Calculated properties

| formula | space group | case | functional | remark | result |
|---|---|---|---|---|---|
| YRuPdSi<sub>2</sub> | No. 119 | point defect Pb<sub>Si</sub>, 1 in 10 | r²SCAN | - | density of states N(E) averaged over approximately E<sub>F</sub> ± 0.4 eV 0.445 states/eV per atom |
| (0 0 1) SrSeO<sub>4</sub> surface | No. 63 | 11.3 Å film | HSE06 | - | E<sub>vac</sub> − E<sub>CBM</sub> 2.54 eV |
| Zn₃AsBr₂I | Pm | neutral Zn vacancy (next to 1 As and 3 Br), 28-atom host supercell, chemical potentials taken from the elemental phases | HSE06 | doubtful: it includes the strain energy of another functional's geometry | ΔE<sub>f</sub> 2.75 eV |
| In8Sn | I4/mmm | (001) surface, 10.0 Å film | PBEsol | - | theoretical band-gap energy 0.00 eV |
| Ni<sub>3</sub>In<sub>7</sub> | No. 229 | - | r²SCAN | - | density of states N(E) averaged over approximately E<sub>F</sub> ± 0.4 eV 0.274 states/eV per atom |
| Pd5Au7 | C2/m | - | PET-OMat-S (machine-learned potential) | - | minimum optical phonon frequency ω<sub>min</sub> at the Γ point (imaginary modes negative) 37.90 cm-1 |
| (0 0 1) Hf<sub>2</sub>CoNi<sub>6</sub> surface | No. 12 | 17.8 Å film | r²SCAN | - | density of states N(E) averaged over approximately E<sub>F</sub> ± 0.2 eV 0.897 states/eV per atom; spin polarization near the Fermi level -32.69 %; maximum atom-resolved spin moment 1.512 Bohr magnetons |
| (1 0 0) Zr<sub>2</sub>AuAl<sub>2</sub> surface | No. 127 | 9.8 Å film | HSE06 | - | density of states N(E) averaged over approximately E<sub>F</sub> ± 0.2 eV 0.456 states/eV per atom |
| Y<sub>2</sub>Ir<sub>3</sub>Si<sub>5</sub> | No. 15 | point defect Zn<sub>Si</sub> (site 3 of 3), 1 in 20 | PBEsol | - | substitution energy 1.08 eV |
| ScPdNi<sub>4</sub> | No. 216 | - | HSE06 | - | theoretical band-gap energy 0.00 eV |
| K3Ir2O6 | R-3 | Ba substituting for K, 1 in 12 | PET-OMat-S (machine-learned potential) | - | substitution energy -2.13 eV |
| MnCr<sub>2</sub>Se<sub>4</sub> | No. 2 | - | AM05 | - | theoretical gap between the highest occupied and lowest unoccupied levels 0.017 eV |
| YNi<sub>4</sub>Ga<sub>2</sub>Al | No. 166 | - | LDA | - | density of states N(E) averaged over approximately E<sub>F</sub> ± 0.2 eV 0.483 states/eV per atom |
| W3MoSe5Te3 | P1 | neutral Se vacancy (site 2 of 5), 24-atom cell, from the pure elements | optB88-vdW | doubtful: it includes the strain energy of another functional's geometry | ΔE<sub>f</sub> 2.92 eV |
| (0 1 0) LaCo<sub>2</sub>Ga<sub>5</sub> surface | No. 71 | 10.2 Å film | PBEsol | - | surface energy per unit area 1.46 J m-2 |
| Ga<sub>5</sub>AlPNAs<sub>4</sub> | No. 8 | - | PET-OMat-S (machine-learned potential) | - | G<sub>Hill</sub> 43.36 GPa; VRH Young's modulus 107.8 GPa; maximum phonon frequency at Γ (simulation cell) 496.5 cm-1; formation energy referenced to the Cm phases of Ga<sub>5</sub>AlN<sub>2</sub>As<sub>4</sub> and Ga<sub>5</sub>AlP<sub>2</sub>As<sub>4</sub> 17.66 meV/atom; ν<sub>VRH</sub> 0.243; Vickers hardness (empirical model) 6.548 GPa |
| ordered Cd<sub>0.5</sub>Zn<sub>0.5</sub>Te | No. 8 | point defect In<sub>Zn</sub> (site 3 of 4), 1 in 12 | HSE06 | - | theoretical gap between the highest occupied and lowest unoccupied levels 0.000 eV |
| Zr<sub>3</sub>Pd<sub>3</sub>Zn<sub>2</sub>Al | No. 38 | point defect V<sub>Zn</sub><sup>0</sup>, 27-atom cell, from the pure elements | r²SCAN | - | ΔE<sub>f</sub> 1.99 eV |
| Ni<sub>2</sub>PdCd<sub>4</sub> | No. 139 | - | PET-OMat-S (machine-learned potential) | - | incompressibility 91 GPa |
| RbLiPdF6 | P312 | - | r2SCAN+D3(BJ)-ATM | doubtful | electron effective mass m* 6.61 mₑ |
| Ca<sub>2</sub>VIr<sub>3</sub> | No. 194 | point defect Ti<sub>V</sub>, 1 in 6 | MS-B86bl | - | density of states N(E) averaged over approximately E<sub>F</sub> ± 0.4 eV 0.729 states/eV per atom |
| CoAu<sub>2</sub>Zn<sub>5</sub> | No. 139 | - | r²SCAN | - | volume 14.2 Å3/atom |
| Ca<sub>4</sub>Au<sub>3</sub>Sb | No. 139 | point defect V<sub>Sb</sub><sup>0</sup>, 32-atom cell | r2SCAN+D3(BJ)-ATM+SOC | - | density of states N(E) averaged over approximately E<sub>F</sub> ± 0.4 eV 0.460 states/eV per atom |
| In<sub>3</sub>Ga<sub>2</sub>AlN<sub>6</sub> | No. 146 | point defect Cd<sub>Ga</sub> (site 1 of 2), 1 in 4 | r2SCAN+rVV10 | doubtful: the moment doesn't fit the electron count, so bands are partly filled on this k-mesh | total magnetic moment per cell 0.743 Bohr magnetons; maximum atom-resolved spin moment 0.125 Bohr magnetons |